amorphous InGaZnO4, O atom (bonded to 1 In, 1 Ga and 1 Zn; 2.55 Å from the defect) at an O vacancy holding one H (charge -1; as H on metal; the missing O was bonded to 1 Ga and 2 Zn; nearest metals Zn at 1.9 Å, Ga at 2.0 Å, Zn at 2.1 Å, Ga at 2.6 Å and Zn at 2.9 Å)
functional: LAK on r2SCAN geometries
remark: such values missed their lab check; a learned potential made the glass; metals trap two of the electrons, and in HSE06 such forms are almost never as stable as charge +1; includes a lasting rearrangement of the glass
¹⁷O NMR quadrupolar coupling parameter C_Q: 4.33 MHz